First-principles data

c-BN, sodium at an interstitial site (Naᵢ), q = +1, n_def = 1 × 10²⁰ cm⁻³, no scattering by free carriers by PBEsol (partly with r²SCAN force constants) + T-matrix and Boltzmann transport (remark: the same calculation in r2SCAN missed its lab check on dopants that give free carriers; the defect's scattering is probably a little low) => mean phonon-defect scattering rate from the force-constant change alone (3 THz) 0.62 ns⁻¹, mean phonon-defect scattering rate from the force-constant change alone (4 THz) 2.1 ns⁻¹, mean phonon-defect scattering rate from the force-constant change alone (6 THz) 13 ns⁻¹, mean phonon-defect scattering rate from the force-constant change alone (8 THz) 48 ns⁻¹, mean phonon-defect scattering rate from the force-constant change alone (12 THz) 200 ns⁻¹, mean phonon-defect scattering rate from the force-constant change alone (16 THz) 210 ns⁻¹
beta-Ga₂O₃ in No. 12, arsenic on the gallium site (As_Ga), octahedral Ga site, +2 charge state, free-carrier scattering neglected, defect concentration 1×10²⁰ cm⁻³ by HSE06 (partly with r²SCAN force constants) + T-matrix and Boltzmann transport (remark: the same calculation in r2SCAN missed its lab check on dopants that give free carriers; the defect's scattering is probably a little low) => mean phonon-defect scattering rate from the force-constant change alone (1.5 THz) 0.89 ns⁻¹, mean phonon-defect scattering rate from the force-constant change alone (2 THz) 5.7 ns⁻¹, mean phonon-defect scattering rate from the force-constant change alone (3 THz) 20 ns⁻¹, mean phonon-defect scattering rate from the force-constant change alone (4 THz) 55 ns⁻¹, mean phonon-defect scattering rate from the force-constant change alone (6 THz) 64 ns⁻¹
zinc-blende InP in F-43m, Cl on P's site, charge +2, no free-carrier scattering, 1e20 defects/cm³ by HSE06 (partly with r²SCAN force constants) + T-matrix and Boltzmann transport (remark: the same calculation in r2SCAN missed its lab check on dopants that give free carriers; the defect's scattering is probably a little low) => mean phonon-defect scattering rate from the force-constant change alone (0.5 THz) 0.11 ns⁻¹, mean phonon-defect scattering rate from the force-constant change alone (1 THz) 3.4 ns⁻¹, mean phonon-defect scattering rate from the force-constant change alone (1.5 THz) 77 ns⁻¹, mean phonon-defect scattering rate from the force-constant change alone (2 THz) 49 ns⁻¹, mean phonon-defect scattering rate from the force-constant change alone (3 THz) 51 ns⁻¹
α-Al2O3 in R-3c, La on Al's site, neutral, La relaxed off the site, 1e20 defects/cm³ by PBEsol (partly with r²SCAN force constants) + T-matrix and Boltzmann transport (remark: the same calculation in r2SCAN missed its lab check) => mean phonon-defect scattering rate from the force-constant change alone (2 THz) 0.58 ns⁻¹, mean phonon-defect scattering rate from the force-constant change alone (3 THz) 3.2 ns⁻¹, mean phonon-defect scattering rate from the force-constant change alone (4 THz) 12 ns⁻¹, mean phonon-defect scattering rate from the force-constant change alone (6 THz) 130 ns⁻¹, mean phonon-defect scattering rate from the force-constant change alone (8 THz) 160 ns⁻¹, mean phonon-defect scattering rate from the force-constant change alone (12 THz) 210 ns⁻¹
zinc blende GeSi in No. 216, tantalum on the germanium site (Ta_Ge), modeled as ordered, net defect charge -1 e, 2S = 2, defects at 1 × 10²⁶ m⁻³, scattering by free carriers omitted by PBEsol (partly with r²SCAN force constants) + T-matrix and Boltzmann transport (remark: the same calculation in r2SCAN missed its lab check on dopants that give free carriers; leaves out scattering by the defect's spin or reorientation; from a small supercell, whose images affect the defect strongly; the real, disordered material conducts heat much less well) => mean phonon-defect scattering rate from the force-constant change alone (0.5 THz) 0.055 ns⁻¹, mean phonon-defect scattering rate from the force-constant change alone (1 THz) 0.98 ns⁻¹, mean phonon-defect scattering rate from the force-constant change alone (1.5 THz) 6.7 ns⁻¹, mean phonon-defect scattering rate from the force-constant change alone (2 THz) 87 ns⁻¹, mean phonon-defect scattering rate from the force-constant change alone (3 THz) 90 ns⁻¹, mean phonon-defect scattering rate from the force-constant change alone (4 THz) 67 ns⁻¹
AlN, bromine on the nitrogen site (Br_N), q = +2, n_def = 1 × 10²⁰ cm⁻³, no scattering by free carriers by PBEsol (partly with r²SCAN force constants) + T-matrix and Boltzmann transport (remark: the same calculation in r2SCAN missed its lab check on dopants that give free carriers; the defect's scattering is probably a little low) => mean phonon-defect scattering rate from the force-constant change alone (2 THz) 0.26 ns⁻¹, mean phonon-defect scattering rate from the force-constant change alone (3 THz) 1.7 ns⁻¹, mean phonon-defect scattering rate from the force-constant change alone (4 THz) 7.9 ns⁻¹, mean phonon-defect scattering rate from the force-constant change alone (6 THz) 170 ns⁻¹, mean phonon-defect scattering rate from the force-constant change alone (8 THz) 150 ns⁻¹, mean phonon-defect scattering rate from the force-constant change alone (12 THz) 130 ns⁻¹
zinc-blende BP in F-43m, Mo on B's site, charge -1, no free-carrier scattering, 1e20 defects/cm³ by r²SCAN + T-matrix and Boltzmann transport (remark: this method missed its lab check on dopants that give free carriers) => mean phonon-defect scattering rate from the force-constant change alone (1.5 THz) 0.076 ns⁻¹, mean phonon-defect scattering rate from the force-constant change alone (2 THz) 0.24 ns⁻¹, mean phonon-defect scattering rate from the force-constant change alone (3 THz) 1.3 ns⁻¹, mean phonon-defect scattering rate from the force-constant change alone (4 THz) 4.4 ns⁻¹, mean phonon-defect scattering rate from the force-constant change alone (6 THz) 94 ns⁻¹, mean phonon-defect scattering rate from the force-constant change alone (8 THz) 170 ns⁻¹
4H-SiC in P63mc, interstitial Zn, 4H polytype, charge +2, no free-carrier scattering, 1e20 defects/cm³ by HSE06 (partly with r²SCAN force constants) + T-matrix and Boltzmann transport (remark: the same calculation in r2SCAN missed its lab check on dopants that give free carriers; the defect's scattering is probably a little low) => mean phonon-defect scattering rate from the force-constant change alone (2 THz) 0.078 ns⁻¹, mean phonon-defect scattering rate from the force-constant change alone (3 THz) 0.45 ns⁻¹, mean phonon-defect scattering rate from the force-constant change alone (4 THz) 1.7 ns⁻¹, mean phonon-defect scattering rate from the force-constant change alone (6 THz) 14 ns⁻¹, mean phonon-defect scattering rate from the force-constant change alone (8 THz) 91 ns⁻¹, mean phonon-defect scattering rate from the force-constant change alone (12 THz) 170 ns⁻¹
c-BAs, magnesium at an interstitial site (Mgᵢ), q = +2, n_def = 1 × 10²⁰ cm⁻³, no scattering by free carriers by r²SCAN + T-matrix and Boltzmann transport (remark: this method missed its lab check on dopants that give free carriers) => mean phonon-defect scattering rate from the force-constant change alone (1.5 THz) 0.10 ns⁻¹, mean phonon-defect scattering rate from the force-constant change alone (2 THz) 0.36 ns⁻¹, mean phonon-defect scattering rate from the force-constant change alone (3 THz) 2.3 ns⁻¹, mean phonon-defect scattering rate from the force-constant change alone (4 THz) 13 ns⁻¹, mean phonon-defect scattering rate from the force-constant change alone (6 THz) 88 ns⁻¹, mean phonon-defect scattering rate from the force-constant change alone (8 THz) 84 ns⁻¹
AlSb, arsenic on the antimony site (As_Sb), neutral defects at 1e20 cm⁻³ by r²SCAN + T-matrix and Boltzmann transport (remark: this method missed its lab check) => mean phonon-defect scattering rate from the force-constant change alone (0.5 THz) 0.0026 ns⁻¹, mean phonon-defect scattering rate from the force-constant change alone (1 THz) 0.065 ns⁻¹, mean phonon-defect scattering rate from the force-constant change alone (1.5 THz) 0.93 ns⁻¹, mean phonon-defect scattering rate from the force-constant change alone (2 THz) 7.5 ns⁻¹, mean phonon-defect scattering rate from the force-constant change alone (3 THz) 18 ns⁻¹
MgO, aluminum on the magnesium site (Al_Mg), q = +1, n_def = 1 × 10²⁰ cm⁻³, no scattering by free carriers by HSE06 (partly with r²SCAN force constants) + T-matrix and Boltzmann transport (remark: the same calculation in r2SCAN missed its lab check on dopants that give free carriers; the defect's scattering is probably a little low) => mean phonon-defect scattering rate from the force-constant change alone (2 THz) 0.072 ns⁻¹, mean phonon-defect scattering rate from the force-constant change alone (3 THz) 0.36 ns⁻¹, mean phonon-defect scattering rate from the force-constant change alone (4 THz) 1.1 ns⁻¹, mean phonon-defect scattering rate from the force-constant change alone (6 THz) 15 ns⁻¹, mean phonon-defect scattering rate from the force-constant change alone (8 THz) 68 ns⁻¹, mean phonon-defect scattering rate from the force-constant change alone (12 THz) 71 ns⁻¹
wurtzite ZnO in P63mc, Bi on Zn's site, charge +1, no free-carrier scattering, 1e20 defects/cm³ by HSE06 (partly with r²SCAN force constants) + T-matrix and Boltzmann transport (remark: the same calculation in r2SCAN missed its lab check on dopants that give free carriers; the defect's scattering is probably a little low) => mean phonon-defect scattering rate from the force-constant change alone (1.5 THz) 49 ns⁻¹, mean phonon-defect scattering rate from the force-constant change alone (2 THz) 180 ns⁻¹, mean phonon-defect scattering rate from the force-constant change alone (3 THz) 51 ns⁻¹, mean phonon-defect scattering rate from the force-constant change alone (4 THz) 40 ns⁻¹